Simulation summary

When Ti substituting for Al at the 180° domain wall on (21$\bar{3}$0) in wurtzite AlN (array of kinks spaced 2.5 cells apart on an IDB*, wall moves as the kinks move, defect of charge +1, wall area 82 Å²/defect) is calculated with HSE06 on r2SCAN+rVV10 geometries (remark: not checked against measurements; uncorrected for its images' field, which can attract the wall), the binding energy between defect and domain wall, E$_{b}$ > 0 for attraction is 0.084 eV and the unsigned energy difference of the defect between the two domains is 0.001 eV.

We ran r2SCAN+rVV10 on C substituting for N at the 180° domain wall on (11$\bar{2}$0) in wurtzite AlN (inversion domain boundary of armchair type, q = -1, areal defect density 1/(107 Å²)) (remark: not checked against measurements; uncorrected for its images' field, which can attract the wall) and found that its binding energy between defect and domain wall, E$_{b}$ > 0 for attraction is -0.007 eV and its unsigned energy difference of the defect between the two domains is 0.000 eV.

When Ta in place of Hf at the 180° domain wall on (010) in polar orthorhombic (Pca21) HfO2 (with the tetragonal pattern kept and the polar layers in register, charge +1, defect at (0, 0, 0) of the non-polar parent's cell, one defect per 53 Å² of wall) is calculated with LDA on r2SCAN+rVV10 geometries (remark: not checked against measurements; uncorrected for its images' field, which can attract the wall), the binding energy between defect and domain wall, E$_{b}$ > 0 for attraction is 0.182 eV and the unsigned energy difference of the defect between the two domains is 0.002 eV.

When paired Y_Hf and V_O at the 180° DW on (010) in o-HfO$_{2}$ (Pca2_1) (with tetragonal displacements inverted across the wall and no slip of the polar layers, giving local Pbca order, defect associate of charge +1 occupying (0, 0, 0) and (0.25, -0.25, 0.25) in reduced coordinates of the nonpolar parent, 3-fold coordinated oxygen site, 53 Å² of wall per associate) is calculated with LDA on r2SCAN+rVV10 geometries (remark: not checked against measurements; uncorrected for its images' field, which can attract the wall), the binding energy between defect and domain wall, E$_{b}$ > 0 for attraction is -0.029 eV and the unsigned energy difference of the defect between the two domains is 0.205 eV.

When H⁺ bound to O at the 180° (010) domain wall in orthorhombic Pca2_1 ZrO$_{2}$ (wall without tetragonal-mode reversal or polar-layer shift, one q = +1 defect per 54 Å² of wall, located at (0.25, 0.75, 0.25) in the non-polar parent cell, 3-fold O site) is calculated with PBEsol on r2SCAN+rVV10 geometries (remark: not checked against measurements; the proton changes its anion as the wall passes; the wall slides freely from some places; a lower form on the path isn't counted; uncorrected for its images' field, which can attract the wall), the binding energy between defect and domain wall, E$_{b}$ > 0 for attraction is -0.008 eV.

When silicon substituted on the hafnium site at the 180° domain wall on (100) in ferroelectric Pca2_1 Hf$_{0.5}$Zr$_{0.5}$O$_{2}$ (tetragonal pattern preserved, polar layers aligned, layered cation ordering alternating along c, charge state 0, defect at (0, 0, 0) in the nonpolar parent cell, one defect per 51 Å² of wall area) is calculated with LDA on r2SCAN+rVV10 geometries (remark: not checked against measurements; the defect partly reverses its neighbours; the wall slides freely from some places; the fixed cell favours places midway through a step; the wall is held partway through a step, so it depends on the defects' spacing), the binding energy between defect and domain wall, E$_{b}$ > 0 for attraction is 0.412 eV.

We ran r2SCAN+rVV10 on Al in place of Hf at the 180° domain wall on (010) in polar orthorhombic (Pca21) Hf0.5Zr0.5O2 (with the tetragonal pattern kept and the polar layers in register, cations ordered in planes that alternate along c, at -2% biaxial strain across the polar axis, charge -1, defect at (0, 0, 0) of the non-polar parent's cell, one defect per 53 Å² of wall) (remark: not checked against measurements; the periodic cell distorts the wall's potential step; a lower state, in which the wall leaves or distant rows reverse, isn't counted; uncorrected for its images' field, which can attract the wall) and found that its binding energy between defect and domain wall, E$_{b}$ > 0 for attraction is 0.341 eV.

When Al_Hf at the head-to-tail 90° (011) DW in o-HfO$_{2}$ (Pca21) (twin variants related by b↔c under (a,c,b), charge q = -1, defect site (0, 0, 0) referred to the nonpolar parent cell, one defect for every 74 Å² of wall) is calculated with LDA on r2SCAN+rVV10 geometries (remark: not checked against measurements; the periodic cell distorts the wall's potential step; the wall slides freely from some places; uncorrected for its images' field, which can attract the wall), the binding energy between defect and domain wall, E$_{b}$ > 0 for attraction is 0.306 eV.

We ran PBEsol on r2SCAN+rVV10 geometries on a proton bound to O at the head-to-tail 90° domain wall on (101) in tetragonal PbTiO3 (charge: +1, defect position (nonpolar parent cell): (0.5, 0.5, 0), domain-wall area per defect: 89 Å²) (remark: not checked against measurements; the periodic cell distorts the wall's potential step; uncorrected for its images' field, which can attract the wall) and found that its binding energy between defect and domain wall, E$_{b}$ > 0 for attraction is 0.130 eV and its unsigned energy difference of the defect between the two domains is 0.014 eV.

We ran r2SCAN+rVV10 on a 180° domain wall on (21$\bar{3}$0) in wurtzite-type AlN containing a N vacancy (kinked IDB* (one kink per 2½ cells) advancing by kink motion, +2% biaxial strain in the plane normal to the polar axis, defect charge +1, wall area per defect 82 Å²) (remark: not checked against measurements; uncorrected for its images' field, which can attract the wall) and found that its binding energy between defect and domain wall, E$_{b}$ > 0 for attraction is 0.191 eV and its unsigned energy difference of the defect between the two domains is 0.000 eV.

We ran r2SCAN on r2SCAN+rVV10 geometries on a vacant O site at the 180° domain wall lying in the (010) plane of the polar o-phase (Pca2₁) of Hf$_{0.5}$Zr$_{0.5}$O$_{2}$ (with the tetragonal pattern kept and the polar layers in register, cations ordered in planes that alternate along c, at +1% biaxial strain across the polar axis, charge 0, defect at (0.25, 0.75, 0.25) of the non-polar parent's cell, 3-fold O site, one defect per 53 Å² of wall) (remark: not checked against measurements) and found that its binding energy between defect and domain wall, E$_{b}$ > 0 for attraction is 0.068 eV and its unsigned energy difference of the defect between the two domains is 0.020 eV.

We ran r2SCAN on r2SCAN+rVV10 geometries on Mg in place of Ti paired with a vacancy of O at the head-to-tail 90° domain wall on (101) in tetragonal PbTiO3 (charge 0, defect at (0.5, 0.5, 0.5) and (0.5, 0.5, 0) of the non-polar parent's cell, one defect per 89 Å² of wall) (remark: not checked against measurements) and found that its binding energy between defect and domain wall, E$_{b}$ > 0 for attraction is 0.340 eV and its unsigned energy difference of the defect between the two domains is 0.106 eV.

We ran LDA on r2SCAN+rVV10 geometries on Sr in place of Hf at the 180° domain wall on (010) in polar orthorhombic (Pca21) Hf0.5Zr0.5O2 (with the tetragonal pattern reversed and the polar layers in register, which is locally Pbca, cations ordered in planes that alternate along c, charge -2, defect at (0, 0, 0) of the non-polar parent's cell, one defect per 53 Å² of wall) (remark: not checked against measurements; uncorrected for its images' field, which can attract the wall) and found that its binding energy between defect and domain wall, E$_{b}$ > 0 for attraction is 0.090 eV and its unsigned energy difference of the defect between the two domains is 0.001 eV.

We ran LDA on r2SCAN+rVV10 geometries on Gd in place of Hf paired with a vacancy of O at the 180° domain wall on (010) in polar orthorhombic (Pca21) Hf0.5Zr0.5O2 (with the tetragonal pattern reversed and the polar layers in register, which is locally Pbca, cations ordered in planes that alternate along c, charge +1, defect at (0, 0, 0) and (0.25, -0.25, 0.25) of the non-polar parent's cell, 3-fold O site, one defect per 53 Å² of wall) (remark: not checked against measurements; uncorrected for its images' field, which can attract the wall) and found that its binding energy between defect and domain wall, E$_{b}$ > 0 for attraction is 0.044 eV and its unsigned energy difference of the defect between the two domains is 0.001 eV.

When Ca in place of Al at the 180° domain wall on (10-10) in wurtzite AlN (the zigzag inversion boundary IDB*, charge -1, one defect per 185 Å² of wall) is calculated with LDA on r2SCAN+rVV10 geometries (remark: not checked against measurements; uncorrected for its images' field, which can attract the wall), the binding energy between defect and domain wall, E$_{b}$ > 0 for attraction is 0.164 eV and the unsigned energy difference of the defect between the two domains is 0.000 eV.

We ran HSE06 on r2SCAN+rVV10 geometries on Mg in place of Zn paired with a vacancy of O at the 180° domain wall on (21-30) in wurtzite ZnO (an IDB* with a kink every 2½ cells, whose step moves those kinks, charge 0, defect at (0.333, 0.667, 0) and (0.333, 0.667, -0.5) of the non-polar parent's cell, one defect per 89 Å² of wall) (remark: not checked against measurements) and found that its binding energy between defect and domain wall, E$_{b}$ > 0 for attraction is 0.105 eV and its unsigned energy difference of the defect between the two domains is 0.418 eV.

We ran LDA on r2SCAN+rVV10 geometries on Sr substituting for Pb at the head-to-tail 90° (101) domain wall in tetragonal PbTiO$_{3}$ (charge: 0, defect position (nonpolar parent cell): (0, 0, 0), domain-wall area per defect: 89 Å²) (remark: not checked against measurements) and found that its binding energy between defect and domain wall, E$_{b}$ > 0 for attraction is 0.012 eV and its unsigned energy difference of the defect between the two domains is 0.001 eV.

We ran HSE06 on r2SCAN+rVV10 geometries on F-for-O substitution at the (100) 180° domain wall of tetragonal PbTiO$_{3}$ (a and b constrained to SrTiO$_{3}$ substrate values, total defect charge q = +1, defect at x, y, z = (0.5, 0, 0.5) in the non-polar parent phase cell, one per 65 Å² of wall area) (remark: not checked against measurements; uncorrected for its images' field, which can attract the wall) and found that its binding energy between defect and domain wall, E$_{b}$ > 0 for attraction is 0.104 eV and its unsigned energy difference of the defect between the two domains is 0.001 eV.

When nitrogen substituted on the oxygen site at the 180° domain wall on (100) in ferroelectric Pca2_1 Hf$_{0.5}$Zr$_{0.5}$O$_{2}$ (charge state -1, 4-fold O site, defect position (0.25, 0.25, 0.25) in the cell of the nonpolar parent phase, alternating cation layers along c, tetragonal pattern and polar-layer registry preserved, 1 defect/51 Å² of wall) is calculated with r2SCAN on r2SCAN+rVV10 geometries (remark: not checked against measurements; the fixed cell favours places midway through a step; uncorrected for its images' field, which can attract the wall), the binding energy between defect and domain wall, E$_{b}$ > 0 for attraction is -0.026 eV.

When an Mg_Al + O_N complex at the (21$\bar{3}$0)-plane 180° domain wall in wurtzite AlN (kinked IDB*, kink spacing 2½ cells, migrating by kink motion, charge state 0, defect at fractional coordinates (0.333, 0.667, 0) and (-0.333, 0.333, 0) of the nonpolar parent cell, one defect per 82 Å² of wall) is calculated with LDA on r2SCAN+rVV10 geometries (remark: not checked against measurements), the binding energy between defect and domain wall, E$_{b}$ > 0 for attraction is 0.173 eV and the unsigned energy difference of the defect between the two domains is 0.000 eV.

We ran r2SCAN on r2SCAN+rVV10 geometries on silicon substituted on the hafnium site at the 180° domain wall on (010) in ferroelectric Pca2_1 HfO$_{2}$ (with the tetragonal pattern kept and the polar layers in register, at -1% biaxial strain across the polar axis, charge 0, defect at (0, 0, 0) of the non-polar parent's cell, one defect per 53 Å² of wall) (remark: not checked against measurements; the wall slides freely from some places; the wall is held partway through a step, so it depends on the defects' spacing) and found that its binding energy between defect and domain wall, E$_{b}$ > 0 for attraction is 0.795 eV.

We ran HSE06 on r2SCAN+rVV10 geometries on paired Y_Zr and V_O at the 180° DW on (010) in o-ZrO$_{2}$ (Pca2_1) (with tetragonal displacements inverted across the wall and no slip of the polar layers, giving local Pbca order, defect associate of charge +1 occupying (0, 0, 0) and (-0.25, -0.25, -0.25) in reduced coordinates of the nonpolar parent, 3-fold coordinated oxygen site, 54 Å² of wall per associate) (remark: not checked against measurements; uncorrected for its images' field, which can attract the wall) and found that its binding energy between defect and domain wall, E$_{b}$ > 0 for attraction is -0.011 eV and its unsigned energy difference of the defect between the two domains is 0.675 eV.

When Ca substituting for Ga at the 180° domain wall on (10$\bar{1}$0) in wurtzite GaN (IDB* boundary (zigzag), defect carrying charge -1, sheet density of one defect per 99 Å²) is calculated with HSE06 on r2SCAN+rVV10 geometries (remark: not checked against measurements; uncorrected for its images' field, which can attract the wall), the binding energy between defect and domain wall, E$_{b}$ > 0 for attraction is 0.188 eV and the unsigned energy difference of the defect between the two domains is 0.000 eV.

We ran LDA on r2SCAN+rVV10 geometries on a vacancy of O at the 180° domain wall on (100) in polar orthorhombic (Pca21) HfO2 (with the tetragonal pattern reversed and the polar layers in register, charge 0, defect at (0.25, 0.75, 0.25) of the non-polar parent's cell, 3-fold O site, one defect per 51 Å² of wall) (remark: not checked against measurements; the wall slides freely from some places) and found that its binding energy between defect and domain wall, E$_{b}$ > 0 for attraction is 0.331 eV.